B2FeNi3 [No. 5] | AM05 (remark: doubtful: it includes the strain energy of another functional's geometry) | ΔHf -0.35 eV/atom
AlCuNi2 [No. 166], Si incorporated on the Al sublattice (Si_{Al}), 12.5% Si-doped | DFT (PBEsol) (remark: doubtful) | net magnetic moment of the simulation cell (spin only) 0.000 Bohr magnetons | maximum local spin moment 0.000 Bohr magnetons
Lu2O4S3Y2 [No. 38] | MACE-MPA-0 (machine-learned potential) | Hill shear modulus 36.53 GPa | Young's modulus (Voigt–Reuss–Hill average) 96.82 GPa | ω_max(Γ) of the simulation cell 512.5 cm⁻¹ | Y4S3O4–Lu4S3O4 mixing energy (Amm2 endmembers as reference) -5.491 meV atom⁻¹ | Poisson's ratio (Hill) 0.325 | longitudinal sound speed in the polycrystalline material 4.768 km/s
Te6VZr2, neutral Te vacancy (Vac_{Te}) (next to 2 V and 1 Zr) in a sheet, 27 atoms/cell | DFT (r2SCAN) | mean density of states in a window of roughly ±0.4 eV centred on EF 0.345 states/eV per atom | spin polarization ratio near the Fermi energy 54.26 % | maximum local spin moment 2.100 Bohr magnetons
AsBrHg3S4 [No. 186], In incorporated on the Hg sublattice (In_{Hg}), 1 out of 12 | DFT (r2SCAN) (remark: doubtful) | ΔE_sub -0.14 eV
Cd3S2Te [No. 43], Bi incorporated on the Te sublattice (Bi_{Te}), 1 out of 4 | r²SCAN+D4 | net magnetic moment of the simulation cell (spin only) 1 Bohr magnetons | maximum local spin moment 0.299 Bohr magnetons
(010)-oriented CaLaO4 surface [No. 8], 6.0 Å thick | DFT (PBEsol) | workfunction 4.39 eV
HBiSe2O6, neutral Se vacancy (site 1 of 2) in a sheet, 30-atom cell | HISS (remark: doubtful) | VBM depth below vacuum 6.91 eV
CrGa3Rh4 [No. 166], neutral Ga antisite on the Rh site (Ga_{Rh}) (8-fold site), 32 atoms/cell | DFT (PBEsol) | mean density of states in a window of roughly ±0.4 eV centred on EF 0.590 states/eV per atom | spin polarization ratio near the Fermi energy 39.57 % | net magnetic moment of the simulation cell (spin only) 12.92 Bohr magnetons | maximum local spin moment 2.787 Bohr magnetons
Heusler FeCo2Ge [Fm-3m], Pb substituting for Ge, 12.5% Pb | DFT (r2SCAN) | mean density of states in a window of roughly ±0.4 eV centred on EF 0.280 states/eV per atom | spin polarization ratio near the Fermi energy 7.42 % | net magnetic moment of the simulation cell (spin only) 48 Bohr magnetons | maximum local spin moment 3.122 Bohr magnetons
PbTe3 [No. 129], Al incorporated on the Pb sublattice (Al_{Pb}), 1 out of 8 | r²SCAN-L (remark: doubtful: it includes the strain energy of another functional's geometry) | ΔE_sub 0.14 eV
Cd4SnSe5 [C2/m], neutral Cd vacancy (site 1 of 2), 30-atom cell | DFT (PBEsol) | mean density of states in a window of roughly ±0.4 eV centred on EF 0.229 states/eV per atom
Ni2PdPtSi2 [No. 99] | DFT (r2SCAN) | mean density of states in a window of roughly ±0.4 eV centred on EF 0.189 states/eV per atom
Si3Ta5 [No. 69], Sn incorporated on the Si sublattice (Sn_{Si}) (site 1 of 3), 1 out of 12 | r²SCAN+rVV10 | mean density of states in a window of roughly ±0.4 eV centred on EF 0.340 states/eV per atom
CoRuTaTi [No. 47], Mn incorporated on the Co sublattice (Mn_{Co}), 1 out of 8 | hybrid DFT (HSE06) (remark: doubtful: it includes the strain energy of another functional's geometry) | ΔE_sub 1.55 eV
TaTi3V4Si4 [I4mm] | DFT (r2SCAN) | volume 14.4 Å³/atom
half-Heusler CoGeNb | hybrid DFT (HSE06) | calculated largest spacing between adjacent energy levels near the Fermi level 1.663 eV | calculated E_LUMO − E_HOMO 1.663 eV
Fe2SnU2 [No. 127] | DFT (r2SCAN) (remark: doubtful: the average over energy may be far from the value at the Fermi level itself, and can even change the other way) | mean density of states in a window of roughly ±0.4 eV centred on EF 1.191 states/eV per atom
AlC3Ti4 [No. 194], Hf incorporated on the Ti sublattice (Hf_{Ti}) (3-fold site), 4.17% Hf-doped | r²SCAN+SOC | mean density of states in a window of roughly ±0.4 eV centred on EF 0.265 states/eV per atom
NbNiSi2 [No. 129], neutral Si vacancy (V_{Si}) (8-fold site), supercell size: 32 atoms, reference: pure elements | OFR2 (remark: doubtful: it includes the strain energy of another functional's geometry) | energy of formation 2.35 eV
(110)-oriented Al4Ir5W surface [No. 123], 4.1 Å thick | r²SCAN+D3(BJ)-ATM | mean density of states in a window of roughly ±0.2 eV centred on EF 0.761 states/eV per atom
(110)-oriented CuLaRhY surface [No. 216], 4.9 Å thick | r²SCAN+SOC | surface energy σ 0.78 J/m^2
BrCoTe [No. 12] | rVV10 (remark: without LO-TO splitting) | highest optical phonon frequency at Γ 251 cm⁻¹
(110)-oriented Hf3RuZn2 surface [No. 123], 6.9 Å thick | DFT (PBEsol) | calculated E_gap 0.00 eV
Cu11NiPt4 [No. 69], neutral Pt antisite on the Cu site (Pt_{Cu}) (site 5 of 5), 32 atoms/cell | DFT (r2SCAN) | mean density of states in a window of roughly ±0.4 eV centred on EF 0.646 states/eV per atom
Ti4SiC2S [P-6m2], (11-20) surface, 6.2 Å film | DFT-LDA | mean density of states in a window of roughly ±0.2 eV centred on EF 0.737 states/eV per atom
rock-salt GaN [Fm-3m], Na substituting for Ga, 1 in 27 | DFT (PBEsol) | ΔE_sub 2.09 eV
(100)-oriented AgMgSr surface [No. 129], 11.3 Å thick | DFT (PBEsol) | workfunction 3.13 eV
NbPt2 [Immm], In substituting for Pt, 1 in 18 | optPBE-vdW | mean density of states in a window of roughly ±0.4 eV centred on EF 0.549 states/eV per atom
Ca2O8Ti3 [No. 12], In incorporated on the Ca sublattice (In_{Ca}), 1 out of 8 | DFT (r2SCAN) | unit cell dimension a 11.06 angstrom | lattice parameter b 6.061 angstrom | c 5.050 angstrom | avg. dopant–NN distance (6 neighbors) 2.229 angstrom | ΔV_atom/V_atom -0.811 %
H4Mg3O9Si2 [No. 157], free-standing 2D crystal, number of layers: 1 | SevenNet-l3i5+D3(BJ) (machine-learned potential) | energy of cleavage 0.56 J/m^2
(110)-oriented InRh2Y3 surface [No. 123], 9.5 Å thick | DFT (r2SCAN) | surface energy σ 1.14 J/m^2